Computed values

Calculations on Sb(OEt)3 adsorbed on α-cristobalite SiO2(101) with 4.9 single silanols per nm² (coverage 0.61 × 10¹⁴ cm⁻², molecular state) with r2SCAN+rVV10 yield an E<sub>def</sub>,surf of 0.27 eV, a ΔE<sub>def</sub> of the adsorbate of 0.18 eV, an adsorbate-surface interaction energy relative to the deformed fragments of -1.74 eV and a dispersion component of the adsorption energy from the nonlocal correlation functional of -0.50 eV. With PBEsol on HSE06 geometries, we obtain for the Fe-In pair (Fe<sub>i</sub>–In<sub>Si</sub>) in diamond cubic Si (No. 227) (charge +1, spin 2, about Cs symmetry, nucleus: Si with 4 Si at 2.34 to 2.35 Å, 4.83 Å from the atom with the most spin) (remark: another electronic state than HSE06's; not a gapped ground state in this method; the isotropic part lacks core polarization) an isotropic part of the ²⁹Si hyperfine tensor of 1.16 MHz and a ²⁹Si anisotropic hyperfine parameter b (with A∥ = a + 2b) of -0.84 MHz. With DD-PBE0, we obtain for interstitial O in amorphous In-Ga-Zn-O with an In:Ga:Zn atomic ratio of 1:2:1 (at a site where it rests at charge 0 as a peroxide ion, with O bonded to Zn at 2.08 Å, Ga at 2.17 Å, In at 2.22 Å, and O bonded to Ga at 2.12 Å, In at 2.18 Å, Fermi level at the conduction band minimum, against ½O2) (remark: a learned potential made the glass; not checked against measurements, and a related check on crystals missed; one site in one model) an E<sub>form</sub>, charge state 0 of 1.15 eV and an E<sub>form</sub>, charge state -2 of -2.28 eV. With HSE06 ΔSCF, we obtain for a Si atom (bonded to 4 Si at 2.35 to 2.37 Å; 3.3 Å from the defect's centre; 4.6 Å into the Si from the interface) at interstitial H (charge +1; 1.4 Å into the Si from the interface) in a stack of SiO<sub>2</sub>/Si(110) (remark: atoms' shifts narrowly missed their lab check; one small model of the interface; the frozen core made Si's shifts 12% too large in test molecules) a Si 2p core-level shift relative to the same atom in the defect-free structure of 0.47 eV. Calculations on an Al atom (in CH3Al; bonded to C, and to O and 2 Ru of the surface) of reacted AlHMe2 (split into CH4Al (on O and Ru) and CH3 (on Ru)) on O-precovered Ru(0001) (0.25 ML, hcp sites, 2×2) (surface coverage 0.99 nm⁻²) with RPBE ΔSCF on r2SCAN+rVV10 geometries (remark: its lab check passed, but had no case like this; its calibration, in a metal, may not carry over; other products may be lower) yield an Al 2p3/2 binding energy (referenced to the Fermi level, calibrated to one measured line) of 73.09 eV. Calculations on hexagonal 2H-MoTe<sub>2</sub> (P63/mmc) with Mo sites 3.12% occupied by Nb (4.1×10²⁰ dopants/cm³) (bulk layered host at its undoped r2SCAN+rVV10 lattice constants, regularly spaced neutral dopants, without spin-orbit effects) with LAK on r2SCAN+rVV10 geometries (remark: not checked against measurements; the sampled k-points may miss some valleys) yield an E<sub>V</sub> − E<sub>F</sub> of 0.082 eV and an ε<sub>c</sub> − ε<sub>F</sub> of 1.003 eV. With DD-PBE0 on HSE06 geometries, we obtain for Mg on Al's site next to interstitial H in α-Al2O3 (R-3c) (charge +1, spin 1/2, about C1 symmetry, nucleus: Al with 6 O at 1.85 to 1.95 Å, 1.92 Å from the atom with the most spin) (remark: this charge is never the stable one) an aluminum-27 nuclear quadrupole coupling eQV_zz/h of 4.21 MHz and a Voronoi atomic spin population ρ of -0.005 electrons. Calculations on the gas-phase dissociation Ir(allyl)(CO)3 → Ir(CO)3 + allyl with ωB97M-V//ωB97X-D3(BJ) (remark: not checked against measurements) yield a BDE at 0 K of 2.91 eV. Calculations on a Zn atom (bonded to 4 O; 3.71 Å from the defect) at an O vacancy holding two H (charge +2; as one H on metal and a hydroxyl; the missing O was bonded to 3 In and 1 Ga; nearest metals Ga at 1.8 Å, In at 2.3 Å, In at 2.5 Å, In at 2.5 Å and Ga at 3.6 Å) in amorphous In-Ga-Zn oxide (In:Ga:Zn = 2:1:2) with HSE06 on r2SCAN geometries (remark: such values missed their lab check; a learned potential made the glass; the sign means little, as η is near 1) yield a ⁶⁷Zn quadrupolar coupling constant C_Q of -25.1 MHz. Calculations on the reaction Al(C2H5)2(Cp)* → Al(C2H5)(Cp)* + C2H5* on Al-terminated Al3Ti(110) with r2SCAN+rVV10//rev-vdW-DF2 (remark: this method puts whole depositions too far uphill) yield a reaction energy at infinite separation of the adsorbed species of -0.36 eV. Calculations on Al<sub>2</sub>Pd (No. 225) (at the r2SCAN equilibrium geometry) with LAK yield a ρλ at constant λ of 7.85 ×10⁻¹⁶ Ω m². With HSE06 ΔSCF on r2SCAN geometries, we obtain for an O atom (of a hydroxyl; neighbours Zn at 1.93 Å (which has 4 O), Zn at 2.02 Å (5 O), Zn at 2.38 Å (5 O); H at 0.971 Å; 0.97 Å from the defect) at interstitial H (charge -1; as a hydroxyl; nearest metals Zn at 2.4 Å, Zn at 2.4 Å, Ga at 2.5 Å, Zn at 2.6 Å and Ga at 2.8 Å) in amorphous phase of In-Ga-Zn-O with 4:2:3 cation stoichiometry (remark: a learned potential made the glass; it may ionize in a larger cell; metals trap two of the electrons, and in HSE06 such forms are almost never as stable as charge +1; without the cell's charged background, about 0.2 eV higher per unit of positive charge) an O 1s core-level binding energy shift relative to the O average in the defect-free film of 0.99 eV. Calculations on substitutional Pd on the Si site in 4H-SiC (4H, Si(h) site, charge state -1, 3 unpaired electrons, free-carrier scattering neglected, defect concentration 1×10²⁰ cm⁻³, directionally averaged) with PBEsol (partly with r2SCAN force constants) + T-matrix and Boltzmann transport (remark: the same calculation in r2SCAN missed its lab check on dopants that give free carriers; leaves out scattering by the defect's spin or reorientation; from a small supercell, whose images affect the defect strongly) yield a phonon thermal conductivity at 300 K with the defect's mass mismatch but unchanged force constants of 170 W m⁻¹ K⁻¹. With RPBE on rescaled r2SCAN geometries, we obtain for an isolated [110] nanowire with a diameter of 0.59 nm, made of RhSi (No. 198) (wire stoichiometry Rh<sub>7</sub>Si<sub>7</sub>, 14 atoms in the 1D unit cell, temperature 300 K, axial current flow) (remark: not checked against measurements) a G<sub>ball</sub> of 1.63 G₀, an area-specific ballistic conductance G<sub>bal</sub>/A of 0.454 ×10¹⁵ S/m², a ballistic conductance per unit area relative to bulk of 4.37 and a σ/σ<sub>bulk</sub> in the constant relaxation time approximation with τ = τ<sub>bulk</sub> of 3.71. With r2SCAN+rVV10//PBE0-D3(BJ), we obtain for the gas-phase reaction MoOCl2 → MoOCl + Cl a Δ<sub>r</sub>H(298 K) of 435.2 kJ/mol. With r2SCAN, we obtain for brittle cleavage parallel to the (310) crystallographic plane of Ir (No. 225) (interlayer spacing 0.61 Å at the cleavage plane) a rigid-body separation energy E<sub>sep</sub> at a crack opening of 1.05 Å of 3.735 J m-2, a rigid-body separation energy E<sub>sep</sub> at a crack opening of 1.4 Å of 4.785 J m-2, a rigid-body separation energy E<sub>sep</sub> at a crack opening of 1.9 Å of 5.844 J m-2, a rigid-body separation energy E<sub>sep</sub> at a crack opening of 2.6 Å of 6.624 J m-2, a rigid-body separation energy E<sub>sep</sub> at a crack opening of 3.6 Å of 7.009 J m-2 and a rigid separation energy in the large-separation limit of 7.119 J m-2.